1. Sc₂Ge₂O₇ (C2/c), lattice fixed to that of Al₂Ge₂O₇: GGA-PBEsol theoretical E_gap 3.90 eV
2. LaInSe₃ (R3m): rev-vdW-DF2 theoretical E_gap 0.64 eV
3. TiNi₃Au₂ (Cmmm): PET-OMat-S (machine-learned potential) G_VRH 68.27 GPa, Young's modulus (Voigt–Reuss–Hill average) 180.7 GPa, ν (Hill average) 0.323, longitudinal wave speed c_L in a polycrystal 4.583 km/s, S-wave velocity of the polycrystalline material 2.342 km/s, Debye temperature derived from elastic moduli 326.1 K
4. RuCu3Al3 (R3m): GGA-PBEsol mean atomic volume 13.3 Å3/atom
5. Zr2MnPt9 (P4/mmm): r2SCAN meta-GGA DOS near E_F (about ±0.4 eV) 0.511 states/eV per atom, spin polarization near the Fermi level 10.98 %, G_VRH 96.76 GPa, Young's modulus (Voigt–Reuss–Hill average) 255.2 GPa, stiffness matrix element C11 328.7 GPa, stiffness matrix element C12 183.5 GPa
6. Ga₆BAs₇ (R3m), lattice fixed to that of Al₆BAs₇: HSE06 hybrid DFT theoretical E_gap 0.64 eV
7. AlB₃N₄ (Amm2): MS1 electron effective mass 0.62 m0
8. SiSe₂ (P-3m1), -3% uniaxial deformation along [11-20]: r2SCAN+D3(BJ) energy difference ΔE with respect to the unstrained lattice 10.85 meV per atom, tension-positive uniaxial stress -5.561 GPa
9. SrCa3Co2Ag2N2 (Fmmm): r2SCAN meta-GGA G_VRH 42.54 GPa, Young's modulus (Voigt–Reuss–Hill average) 108.0 GPa, ν (Hill average) 0.269, longitudinal wave speed c_L in a polycrystal 5.161 km/s, S-wave velocity of the polycrystalline material 2.901 km/s, Debye temperature derived from elastic moduli 362.0 K
10. Pb₂SnZnTe₄ (P4/mmm): r2SCAN meta-GGA DOS near E_F (about ±0.2 eV) 0.146 states/eV per atom
11. CuPdSn₆ (R-3): r2SCAN meta-GGA minimum optical phonon frequency ω_min at the Γ point (imaginary modes negative) 41.68 cm⁻¹
12. Pd₃AuSn₆ (R-3m): PET-OMat-S (machine-learned potential) mean atomic volume 22.9 Å3/atom